DFT results

isolated neutral Cd–La diatomic system, lowest state found, E(AB) − E(A) − E(B) by scalar-relativistic ωB97M-V (remark: not checked against measurements) -> interaction energy (0.35 Å apart) 9736.7 eV, interaction energy (0.4 Å apart) 6797.2 eV, interaction energy (0.45 Å apart) 4880.2 eV, interaction energy (0.5 Å apart) 3588.5 eV, interaction energy (0.6 Å apart) 1989.1 eV, interaction energy (0.7 Å apart) 1167.0 eV
SiH3N(CH3)2* → N(CH3)2* + SiH3* step on the Si-terminated ZrSi2(021) slab (bulk axes ordered c < a < b) by harmonic transition-state theory on r2SCAN+rVV10//rev-vdW-DF2 (remark: the same calculation in rev-vdW-DF2 missed its lab check on barriers; the path may rise further; only an estimate, as no saddle converged) -> log10 of the forward rate constant in s⁻¹ (200 °C) 10.3, log10 of the forward rate constant in s⁻¹ (300 °C) 10.8, log10 of the forward rate constant in s⁻¹ (400 °C) 11.1, log10 of the backward rate constant in s⁻¹ (300 °C, per site at unit coverages) -0.6, log10 of the reaction probability per collision from the gas (300 °C) 0.0
elementary step SiFCH3* + * → SiCH3* + F* on NbSi2(10-12) with Si termination by optB88-vdW//rev-vdW-DF2 (remark: not checked against measurements) -> reaction energy (each species adsorbed separately) -0.32 eV
layer of adsorbed CO on N-terminated ε-TaN(10-11), cell cross-section 1.12 nm^2 by RPBE//rev-vdW-DF2 (remark: not checked against measurements) -> mean adsorption energy per adsorbate (negative if bound) (0.9 per nm²) -1.22 eV, mean adsorption energy per adsorbate (negative if bound) (3.6 per nm²) -1.42 eV, mean adsorption energy per adsorbate (negative if bound) (5.4 per nm²) -1.15 eV, mean adsorption energy per adsorbate (negative if bound) (7.1 per nm²) -0.98 eV, mean adsorption energy per adsorbate (negative if bound) (8.9 per nm²) -0.80 eV, mean adsorption energy per adsorbate (negative if bound) (10.7 per nm²) -0.64 eV
hexafluorobutadiene adsorbed on a free monolayer of MoS2, coverage 0.72 per nm², intact by r2SCAN+rVV10 -> shortest nonbonded distance from adsorbate C to surface S 3.45 Å
homogeneous gas-phase silylation step IrH(CO)4 + Si2H6 → Ir(SiH3)(CO)4 + SiH4 by PBE0-D3(BJ)//ωB97X-D3(BJ) (remark: not checked against measurements) -> activation enthalpy at 298 K (from separated reactants, singlet path) 214.1 kJ/mol
near-interface V_As at the cation-terminated In0.5Ga0.5As(001)/Al2O3 interface, (2 Ga, 2 In)-coordinated site in In0.5Ga0.5As, d = 4.8 Å from interface 2, lower cation-terminated (001) face in contact with Al2O3 by HSE06 (remark: one site in one model; shallow levels aren't counted) -> stable charge across the gap of In0.5Ga0.5As 1 e
an isolated pair of neutral Ar atoms, lowest electronic state found, classical scattering by the repulsive part of the potential, Ar striking Ar at rest, by laboratory energy by scalar-relativistic r2SCAN (remark: this method missed its lab check on noble gases' repulsion below 80 eV) -> nuclear stopping cross section (at 200 eV) 373 eV Å², nuclear stopping cross section (at 600 eV) 617 eV Å², nuclear stopping cross section (at 2000 eV) 894 eV Å², nuclear stopping cross section (at 6000 eV) 1150 eV Å²
cyclo[CH2CH2CH2CH2CH2CH2CH2CH2]* + * → cyclo[CH2CH2CH2CH2CH2CH2CH2CH]* + H* over Rh(211) by optB88-vdW//rev-vdW-DF2 (remark: not checked against measurements) -> reaction energy (each species adsorbed separately) -0.12 eV
clean (0001) surface of ruthenium, reaction HfCp(NMe2)3 → C11H22HfN3* + H* (by C-H scission; HfCp(NMe2)3 = (cyclopentadienyl)tris(dimethylamido)hafnium) at a full inhibitor layer of iodoethane (bound by EtI → C2H4* + I* + ½ H2; 2.5 per nm²), less one molecule per cell,, supercell area 1.57 nm², p_gas = 10 Pa by transition-state theory on r2SCAN+rVV10 (remark: not checked against measurements; with estimated vibrations) -> Arrhenius activation energy of the reaction from the adsorbed state (250 °C) 0.95 eV, log10 of the prefactor of the reaction from the adsorbed state in s⁻¹ (250 °C) 13.1, log10 of the rate constant of the reaction from the adsorbed state in s⁻¹ (250 °C) 3.9, log10 of the reverse rate constant in s⁻¹ (250 °C) 6.8, log10 of the reaction probability per collision (250 °C) 0.0
wz-GaN, (0001) film strained biaxially by +1%, no domain walls by r2SCAN+rVV10 (remark: not checked against measurements) -> piezoelectric constant e33 0.90 C/m², piezoelectric constant e31 -0.34 C/m², piezoelectric constant e15 -0.26 C/m², piezoelectric constant e31,f of a clamped film -0.57 C/m²
bare Mo(110), reaction Mo(cht)(CO)3 → Mo(cht)(CO)2* + CO* (Mo(cht)(CO)3 = tricarbonyl(cycloheptatriene)molybdenum) at a full inhibitor layer of (dimethylamino)trimethylsilane (bound by SiMe3(NMe2) → SiC5H14N* + ½ H2; 2.0 per nm²), less one molecule per cell,, 1.54 nm² cell, gas at 10 Pa by transition-state theory on rev-vdW-DF2//r2SCAN+rVV10 (remark: not checked against measurements; from a constrained structure, not a true saddle; with estimated vibrations) -> Arrhenius activation energy of the reaction from the adsorbed state (250 °C) 0.01 eV, log10 of the rate constant of the reaction from the adsorbed state in s⁻¹ (250 °C) 13.0, log10 of the reverse rate constant in s⁻¹ (250 °C) 11.8, log10 of the forward rate per site in s⁻¹, ignoring the reverse reaction (250 °C) 4.1
aqueous cleavage of the Si-N bond of Si(OH)2-NH in the ring Si(OH)2NH(SiH2NH) (a cluster model of silicon nitride) by water, associative reaction in pure water with 3 more waters included explicitly by ωB97M-V/C-PCM//B3LYP-D4 (remark: this method missed its lab check; in ωB97M-V/SMD it lies below a neighboring minimum, so is no barrier from that side) -> Gibbs energy of the second transition state relative to the separated reactants (Si-N breaks and 3 H transfers, 25 °C) 38.8 kJ/mol
gaseous AsS, name: arsenic monosulfide by ωB97M-V//ωB97X-D3(BJ) -> As 4p share of the extra electron's orbital in the relaxed anion 64 %, S 3p share of the extra electron's orbital in the relaxed anion 35 %, root-mean-square radius of the extra electron's orbital in the relaxed anion 1.9 Å
fluorinated w-ZnO(10-10) (11.9 F/nm²), ligand transfer F* + SiHCl(CH3)2 → H* + SiFCl(CH3)2, which hands H to a top Zn atom (originally bonded to 4 F and 1 O), 1.34 nm^2 surface supercell by RPBE//r2SCAN+rVV10 (remark: not checked against measurements; other bonds change too; the surface is metastable, as it has a lower form) -> reaction energy (from the separated reactants to the separated products) 0.01 eV, reaction energy (from the separated reactants to the adsorbed products, before desorption) 0.29 eV, desorption energy of the gaseous product -0.29 eV
amorphous In-Ga-Zn oxide (In:Ga:Zn = 1:3:6), In atom (bonded to 5 O at 2.05 to 2.19 Å), defect-free, quenched sample 3 by HSE06 on r2SCAN geometries (remark: such values missed their lab check, which had only other elements; a learned potential made the glass) -> quadrupole coupling C_Q of ¹¹⁵In -146 MHz
low-density non-crystalline InGaZnO4 (mass density 5.24 g/cm³), Ga atom (bonded to 4 O; 3.79 Å from the defect) at interstitial H (charge -1; as a hydroxyl; nearest metals Zn at 2.7 Å, In at 2.7 Å, Ga at 3.0 Å, Ga at 3.1 Å and In at 3.2 Å) by r2SCAN (remark: such values missed their lab check; a learned potential made the glass; metals trap two of the electrons, and in HSE06 such forms are almost never as stable as charge +1; includes a lasting rearrangement of the glass) -> quadrupole coupling C_Q of ⁷¹Ga 17.0 MHz, field-gradient asymmetry η 0.81
otherwise H-covered Ge(001)-2×1, reaction Si4H10(g) → Si2H5* + Si2H5* (dissociative adsorption) at the two atoms of one dimer (bare Ge and bare Ge), 2.56 nm² cell by HSE06-D3(BJ)//r2SCAN+rVV10 with a ωB97M-V cluster correction (remark: r2SCAN+rVV10 missed its lab check on barriers) -> activation barrier (from the adsorbed state) 0.30 eV, transition-state energy (relative to the separated reactants) -0.53 eV, reverse barrier 2.08 eV, overall barrier (largest rise from any state to a later one) 0.30 eV
aqueous-phase Si–O bond scission by HF + H3O⁺ in the SiO2 model cluster Si(OSiH3)2(OH)-OH, 3 extra explicit H2O, [preassociated etchant] = 1 M, associative alternative to the lowest-energy path found by PBE0-D3(BJ)/SMD//B3LYP-D4 (remark: this method missed its lab check) -> Gibbs energy barrier at 25 °C (largest rise from the reactants or any minimum reached first) 74.7 kJ/mol
TiN(001)/m-ZrO2(010)/TiN(001) (+5.5 O/nm²), added Ti atom (bonded to 6 O at 1.88 to 2.11 Å; 3.1 Å into the monoclinic ZrO2(010) from the electrode's outer plane) at Ti on Zr's site (3.0 Å into the monoclinic ZrO2(010) from the electrode's outer plane) in a stack by LAK ΔSCF on r2SCAN geometries (remark: atoms' shifts narrowly missed their lab check; one small model of the interface; a final state screened by an electron from the metal, up to 1 eV under the poorly screened one) -> core-level Ti 2p3/2 binding energy (from the Fermi level, calibrated to one measured line) 456.77 eV, core-level Ti 2p binding-energy shift (relative to the mean line inside the electrode without the defect) 1.86 eV
monoclinic HfO2, F on the O site neighboring interstitial H, 3-fold Hf-coordinated O site, mean distance 2.08 Å, total magnetic moment 1 μB for q = -1 and 0 μB for q = -2, metastable configuration for q = -2 by DD-r2SCAN (remark: one charge is never the lowest (negative U); such values missed their lab check) -> relaxation energy (charge -1, from the geometry of charge -2) 0.89 eV, Huang Rhys factor (charge -1, from the geometry of charge -2) 25, effective phonon energy (charge -1, along the -1/-2 configuration coordinate) 28 meV, effective phonon energy (charge -2, along the -1/-2 configuration coordinate) 28 meV
interstitial molecular O2 in amorphous gallium zinc oxide (Ga:Zn = 1:2), at a void-edge site hosting molecular O2 (S = 1) at q = 0, neither O coordinated to a metal, EF = EC, O2 gas reference by HSE06 (remark: a learned potential made the glass; not checked against measurements, and a related check on crystals missed; without dispersion; one site in one model) -> formation energy (charge 0) 0.35 eV, formation energy (charge -1) -0.33 eV, formation energy (charge -2) -1.15 eV
pristine iridium (111) substrate, surface Ir atom (bonded to 9 Ir, and to 2 C of the adsorbate; level with the adsorbate-free surface's top heavy atom; one of 3 alike) beside reacted Ru(EtCp)2 (split into C14H17Ru (on Ir) and H (on Ir)), surface concentration Γ = 0.98 nm⁻² by RPBE ΔSCF on r2SCAN+rVV10 geometries (remark: its lab check passed, but had no case like this; other products may be lower) -> core-level Ir 4f7/2 binding energy (from the Fermi level, calibrated to one measured line) 60.64 eV, core-level Ir 4f7/2 binding-energy shift (relative to the substrate's own line) -0.16 eV
H loss from AlH(N(CH3)2)* to form Al(N(CH3)2)* + H* on NiAl(110) (Al/Ni-terminated) by harmonic transition-state theory on r2SCAN+rVV10//rev-vdW-DF2 (remark: the same calculation in rev-vdW-DF2 missed its lab check on barriers) -> log10 of the forward rate constant in s⁻¹ (200 °C) 12.3, log10 of the forward rate constant in s⁻¹ (300 °C) 12.7, log10 of the forward rate constant in s⁻¹ (400 °C) 12.9, log10 of the backward rate constant in s⁻¹ (300 °C, per site at unit coverages) 10.9
bare TiN(100), reaction Ru(EtCp)2 → C14H17Ru* + H* (by C-H scission, on the surface's metal atoms; Ru(EtCp)2 = bis(ethylcyclopentadienyl)ruthenium) at a full inhibitor layer of butanal (bound by butanal → C4H7O* + ½ H2; 5.6 per nm²), 1.78 nm² cell, gas at 10 Pa by transition-state theory on optB88-vdW//r2SCAN+rVV10 (remark: not checked against measurements; a higher saddle may lie on the way; an unconfirmed saddle; with estimated vibrations) -> Arrhenius activation energy of the reaction from the adsorbed state (250 °C) 3.16 eV, log10 of the rate constant of the reaction from the adsorbed state in s⁻¹ (250 °C) -17.0, log10 of the reverse rate constant in s⁻¹ (250 °C) 10.8, log10 of the reaction probability per collision (250 °C) -26.1
rutile TiO2 with 2 Zn for Ti and 4 Ta for Ti in 12 formula units, lowest arrangement found, stress-free, space group Cmm2 by r2SCAN+rVV10 (remark: not checked against measurements) -> effective coordination number of Ti 5.5, largest displacement of Ti from its ideal site 0.15 Å, mean bond length of Zn 2.093 Å, shortest bond of Zn 2.058 Å, effective coordination number of Zn 6, largest displacement of Zn from its ideal site 0.03 Å
bare Si(100) in the p(2×2) buckled-dimer reconstruction, I atom (bonded to Si) of intact adsorbed SiH2I2, surface concentration Γ = 0.85 nm⁻² by r2SCAN on r2SCAN+rVV10 geometries (remark: at best metastable, as a reacted form is lower) -> Bader charge of I (ground state) -0.54 e, Bader charge of I (with the core hole, counting its charge) 0.10 e, adsorbate's gain of Bader electrons with the core hole (which overstates the charge transfer) 0.33
clean (001) surface of C54-type TiSi2, reaction [C4H7O]* + Ru(tmm)(CO)3 → [C4H7O]Ru(tmm)(CO)2* + CO (Ru(tmm)(CO)3 = tricarbonyl(trimethylenemethane)ruthenium) at a full inhibitor layer of butanal (bound by butanal → C4H7O* + H*; 3.8 per nm²), less one molecule per cell,, simulation cell cross-section 1.57 nm² by r2SCAN+rVV10 (remark: a spectator ligand has slipped on or left its metal; the slab has a lower form) -> Bader charge of the reacting O atom at the transition state -1.09 e, Bader charge of the reacting Ru atom at the transition state 0.98 e, Bader charge of the reacting C atom at the transition state -1.14 e
amorphous In-Ga oxide (In:Ga = 1:1), O atom (bonded to 1 In and 2 Ga; 3.75 Å from the defect) at an O vacancy holding one H (charge +1; as H on metal; the missing O was bonded to 2 In and 1 Ga; nearest metals In at 1.8 Å, In at 2.0 Å, Ga at 2.8 Å, In at 3.6 Å and Ga at 3.7 Å) by r2SCAN (remark: not checked against measurements; a learned potential made the glass; includes a lasting rearrangement of the glass; without the cell's charged background, about 0.2 eV higher per unit of positive charge; with the core hole its sign may differ) -> initial-state O 1s binding-energy shift (relative to its element's mean in the defect-free film) -0.23 eV, initial-state O 1s binding-energy shift (relative to the same atom without the defect) -0.11 eV
the second transition state in the aqueous cleavage of the Si-O bond of Si(OSi(OH)3)2(OH)-OSi(OH)3 (a cluster model of SiO2) by HF, 3 further explicit waters, etchant at 1 mol/L, associative path; at this point: Si-O breaks and H transfer by ωB97M-V/SMD//B3LYP-D4 -> Si-O Wiberg bond order (bond to the leaving group) 0.38, intrinsic atomic orbital charge on the central Si 1.93 e, intrinsic atomic orbital charge on the leaving O -0.93 e
gas-phase reaction CH3CH(CH3)CH3 → CH3C(CH3)CH3 + H by r2SCAN+rVV10//PBE0-D3(BJ) (remark: not checked against measurements) -> reaction enthalpy at 298 K 375.1 kJ/mol
a-In–Ga–Zn–O with cation ratio In:Ga:Zn = 3:1:1, In atom (with a share of the trapped electrons; neighbours O at 2.17, 2.19, 2.22 and 2.28 Å; nearest metal In at 2.80 Å; 1.95 Å from the defect) at an O vacancy (charge 0; the missing O was bonded to 3 In; nearest metals In at 1.7 Å, In at 2.0 Å, In at 2.6 Å, Zn at 3.3 Å and In at 3.6 Å) by HSE06 on r2SCAN geometries (remark: such values missed their lab check, which had only other elements; a learned potential made the glass; the sign means little, as η is near 1) -> quadrupole coupling C_Q of ¹¹⁵In -135 MHz, field-gradient asymmetry η 0.94